Q: What does rev-vdW-DF2 give for a neutral molybdenum antisite on the selenium site (Mo$_\text{Se}$) (next to 1 Mo and 2 W) in ordered W$_{0.75}$Mo$_{0.25}$S$_{1.25}$Se$_{0.75}$ (Pm) (24-atom cell, chemical potentials of the pure elements)?
A: The defect formation enthalpy ΔH$_f$ is 4.8 eV.

Q: What does PBE give for ordered In$_{0.5}$Ga$_{0.5}$Sb$_{0.75}$P$_{0.25}$ (R3m)?
A: The bulk elastic modulus is 44 GPa.

Experiment gives CsBr (Pm-3m) an ionisation energy of 7.29 eV (photoelectric threshold).
Q: What does r2SCAN+D3(BJ) give for a (110)-oriented surface of CsCl-type CsBr (Pm$\bar{3}$m) (film 6.0 angstroms in thickness)?
A: The IP is 5.5 eV.

Q: What does LDA give for a 2D sheet of NbSe$_2$ (P6$_3$/mmc) (thickness 1 layer)?
A: The D(E) averaged from about 0.2 eV below to about 0.2 eV above E$_F$ is 0.697 states/eV per atom.

Task: estimate the PBEsol result for an iron dopant on a zinc site (Fe$_\text{Zn}$) in ordered Mg$_{0.25}$Cd$_{0.5}$Zn$_{0.25}$S (P3m1) (1-in-4 replacement).
Answer: cell parameter a 4.001 Å, unit cell dimension c 13.14 Å, mean dopant–neighbour distance over the 4 closest atoms 2.350 Å and ΔV$_{atom}$/V$_{atom}$ -0.259 %

Task: estimate the PBEsol result for AlGaAs2 (Cm).
Answer: Ga–neighbour distance averaged over the 4 closest atoms 2.465 Å and Al–neighbour distance averaged over the 4 closest atoms 2.460 Å

Q: What does PBE+D3(BJ) give for TaWSSe$_3$ (P3m1)?
A: The D(E) averaged from about 0.4 eV below to about 0.4 eV above E$_F$ is 0.357 states/eV per atom.

Task: estimate the PBE result for ZrHf5C3N3 (Cm).
Answer: ΔE$_f$ -1.4 eV atom⁻¹